First-principles data

compound, space group, functional, result
YIr3B2, "P6/mmm, hexagonal", DFT (r2SCAN), states at the Fermi level per eV per atom of its element (Y 4d) 0.20; states at the Fermi level per eV per atom of its element (Ir 5d) 0.36; states at the Fermi level per eV per atom of its element (B 2p) 0.14
U4Al7Si5, I4/mmm, DFT (r2SCAN), states at the Fermi level per eV per atom of its element (U 6d) 0.36; states at the Fermi level per eV per atom of its element (U 5f) 1.40; states at the Fermi level per eV per atom of its element (Al 3p) 0.17; states at the Fermi level per eV per atom of its element (Si 3p) 0.20
Ho5Pt4, "Pnma, orthorhombic", DFT (r2SCAN), states at the Fermi level per eV per atom of its element (Ho 5d) 0.77; states at the Fermi level per eV per atom of its element (Pt 5d) 0.13
MgMnAu2, "P4/mmm, tetragonal", DFT (r2SCAN), states at the Fermi level per eV per atom of its element (Mn 3d) 0.30; states at the Fermi level per eV per atom of its element (Au 5d) 0.052
Mg3Pt2, P-3m1, DFT (r2SCAN), states at the Fermi level per eV per atom of its element (Pt 5d) 0.18
YScZn2, "P4/mmm, tetragonal", DFT (r2SCAN), states at the Fermi level per eV per atom of its element (Y 4d) 1.32; states at the Fermi level per eV per atom of its element (Sc 3d) 1.24; states at the Fermi level per eV per atom of its element (Zn 3d) 0.022
Sc6P3TeS2, "C2/m, monoclinic", DFT (r2SCAN), states at the Fermi level per eV per atom of its element (Sc 3d) 0.65; states at the Fermi level per eV per atom of its element (P 3p) 0.056; states at the Fermi level per eV per atom of its element (Te 5s) 0.003; states at the Fermi level per eV per atom of its element (Te 5p) 0.088; states at the Fermi level per eV per atom of its element (S 3p) 0.061
Zr6Ga2Al, "P-62m, hexagonal", DFT (r2SCAN), states at the Fermi level per eV per atom of its element (Zr 4d) 0.83; states at the Fermi level per eV per atom of its element (Ga 4s) 0.010; states at the Fermi level per eV per atom of its element (Ga 4p) 0.19; states at the Fermi level per eV per atom of its element (Al 3p) 0.41
AuCd-type MoIr, -, DFT (r2SCAN), states at the Fermi level per eV per atom of its element (Mo 4d) 0.71; states at the Fermi level per eV per atom of its element (Ir 5d) 0.42
Mg3Pd12Ag, "P4/mmm, tetragonal", DFT (r2SCAN), states at the Fermi level per eV per atom of its element (Pd 4d) 1.07; states at the Fermi level per eV per atom of its element (Ag 4d) 0.073
Ru4CuGa5, "P4/mmm, tetragonal", DFT (r2SCAN), states at the Fermi level per eV per atom of its element (Ru 4d) 1.15; states at the Fermi level per eV per atom of its element (Cu 3d) 0.11; states at the Fermi level per eV per atom of its element (Ga 4s) 0.033; states at the Fermi level per eV per atom of its element (Ga 4p) 0.16
Mg4AgAu2, "R-3m, rhombohedral", DFT (r2SCAN), states at the Fermi level per eV per atom of its element (Ag 4d) 0.029; states at the Fermi level per eV per atom of its element (Au 5d) 0.032
Ca2Co2Ge2C, "C2/m, monoclinic", DFT (r2SCAN), states at the Fermi level per eV per atom of its element (Ca 3d) 0.27; states at the Fermi level per eV per atom of its element (Co 3d) 0.66; states at the Fermi level per eV per atom of its element (Ge 4s) 0.020; states at the Fermi level per eV per atom of its element (Ge 4p) 0.34; states at the Fermi level per eV per atom of its element (C 2p) 0.23
La2RhGa12, P4/nbm, DFT (r2SCAN), states at the Fermi level per eV per atom of its element (La 5d) 0.24; states at the Fermi level per eV per atom of its element (La 4f) 0.075; states at the Fermi level per eV per atom of its element (Rh 4d) 0.17; states at the Fermi level per eV per atom of its element (Ga 4s) 0.027; states at the Fermi level per eV per atom of its element (Ga 4p) 0.13
Rh3Zn5, "Cmmm, orthorhombic", DFT (r2SCAN), states at the Fermi level per eV per atom of its element (Rh 4d) 0.38; states at the Fermi level per eV per atom of its element (Zn 3d) 0.007
Pd4Cu3Au2, C2/m, DFT (r2SCAN), states at the Fermi level per eV per atom of its element (Pd 4d) 0.64; states at the Fermi level per eV per atom of its element (Cu 3d) 0.15; states at the Fermi level per eV per atom of its element (Au 5d) 0.15
Ni3Sb2S2, C2/m, DFT (r2SCAN), states at the Fermi level per eV per atom of its element (Ni 3d) 0.28; states at the Fermi level per eV per atom of its element (Sb 5s) 0.031; states at the Fermi level per eV per atom of its element (Sb 5p) 0.30; states at the Fermi level per eV per atom of its element (S 3p) 0.18
CaLa4Sn15, "P4/mmm, tetragonal", DFT (r2SCAN), states at the Fermi level per eV per atom of its element (Ca 3d) 0.25; states at the Fermi level per eV per atom of its element (La 5d) 0.48; states at the Fermi level per eV per atom of its element (La 4f) 0.25; states at the Fermi level per eV per atom of its element (Sn 5s) 0.083; states at the Fermi level per eV per atom of its element (Sn 5p) 0.47
FeGa2Al6, P-62m, DFT (r2SCAN), states at the Fermi level per eV per atom of its element (Fe 3d) 0.41; states at the Fermi level per eV per atom of its element (Ga 4s) 0.020; states at the Fermi level per eV per atom of its element (Ga 4p) 0.16; states at the Fermi level per eV per atom of its element (Al 3p) 0.13
Y2MgFe2, P4/mbm, DFT (r2SCAN), states at the Fermi level per eV per atom of its element (Y 4d) 0.59; states at the Fermi level per eV per atom of its element (Fe 3d) 0.44
Sc3Ir2Zn3, "P-62m, hexagonal", DFT (r2SCAN), states at the Fermi level per eV per atom of its element (Sc 3d) 0.98; states at the Fermi level per eV per atom of its element (Ir 5d) 0.48; states at the Fermi level per eV per atom of its element (Zn 3d) 0.012
BaNb3Te3, "P2_1/m, monoclinic", r²SCAN+rVV10, states at the Fermi level per eV per atom of its element (Ba 5d) 0.11; states at the Fermi level per eV per atom of its element (Nb 4d) 0.58; states at the Fermi level per eV per atom of its element (Te 5s) 0.005; states at the Fermi level per eV per atom of its element (Te 5p) 0.16
Hf3Zr3ZnBi2, P-62m, DFT (r2SCAN), states at the Fermi level per eV per atom of its element (Hf 5d) 0.52; states at the Fermi level per eV per atom of its element (Zr 4d) 0.73; states at the Fermi level per eV per atom of its element (Zn 3d) 0.027; states at the Fermi level per eV per atom of its element (Bi 6s) 0.004; states at the Fermi level per eV per atom of its element (Bi 6p) 0.055
Y2ScZnO, P4/mmm, DFT (r2SCAN), states at the Fermi level per eV per atom of its element (Y 4d) 0.61; states at the Fermi level per eV per atom of its element (Sc 3d) 0.83; states at the Fermi level per eV per atom of its element (Zn 3d) 0.015; states at the Fermi level per eV per atom of its element (O 2p) 0.023
Ca2Rh3CuSn4, "P-4m2, tetragonal", DFT (r2SCAN), states at the Fermi level per eV per atom of its element (Ca 3d) 0.41; states at the Fermi level per eV per atom of its element (Rh 4d) 0.63; states at the Fermi level per eV per atom of its element (Cu 3d) 0.11; states at the Fermi level per eV per atom of its element (Sn 5s) 0.053; states at the Fermi level per eV per atom of its element (Sn 5p) 0.49
K2Pd3Ag, "R-3m, rhombohedral", DFT (r2SCAN), states at the Fermi level per eV per atom of its element (Pd 4d) 0.41; states at the Fermi level per eV per atom of its element (Ag 4d) 0.039
Y4Mg3Ru, "P4/mmm, tetragonal", DFT (r2SCAN), states at the Fermi level per eV per atom of its element (Y 4d) 1.03; states at the Fermi level per eV per atom of its element (Ru 4d) 0.25
Zr2MoPd, "P4/mmm, tetragonal", DFT (r2SCAN), states at the Fermi level per eV per atom of its element (Zr 4d) 0.72; states at the Fermi level per eV per atom of its element (Mo 4d) 0.94; states at the Fermi level per eV per atom of its element (Pd 4d) 0.37
Sr2ScPt3Ge4, "P-4m2, tetragonal", DFT (r2SCAN), states at the Fermi level per eV per atom of its element (Sr 4d) 0.27; states at the Fermi level per eV per atom of its element (Sc 3d) 0.68; states at the Fermi level per eV per atom of its element (Pt 5d) 0.33; states at the Fermi level per eV per atom of its element (Ge 4s) 0.052; states at the Fermi level per eV per atom of its element (Ge 4p) 0.45
Hf2PdCu3, "P4mm, tetragonal", DFT (r2SCAN), states at the Fermi level per eV per atom of its element (Hf 5d) 0.62; states at the Fermi level per eV per atom of its element (Pd 4d) 0.10; states at the Fermi level per eV per atom of its element (Cu 3d) 0.068
Y3HfGa12, "P4/mmm, tetragonal", DFT (r2SCAN), states at the Fermi level per eV per atom of its element (Y 4d) 0.40; states at the Fermi level per eV per atom of its element (Hf 5d) 0.54; states at the Fermi level per eV per atom of its element (Ga 4s) 0.094; states at the Fermi level per eV per atom of its element (Ga 4p) 0.23
Ca4Ag3In, Pmm2, DFT (r2SCAN), states at the Fermi level per eV per atom of its element (Ca 3d) 0.56; states at the Fermi level per eV per atom of its element (Ag 4d) 0.030; states at the Fermi level per eV per atom of its element (In 5s) 0.027; states at the Fermi level per eV per atom of its element (In 5p) 1.22